DFT results

Crystal, System, Functional, Lowest Wiberg bond order from Ce to F, Highest Wiberg bond order from Ce to F, Wiberg bond order from Ce to hydroxide, Lowest Wiberg bond order from Ce to water, Highest Wiberg bond order from Ce to water
[CeF3(OH)(H2O)3]⁰(aq), "heptacoordinate PBP geometry, S = 0", ωB97M-V/SMD//B3LYP-D4 with no outer waters, 0.82, 0.87, 1.09, 0.29, 0.32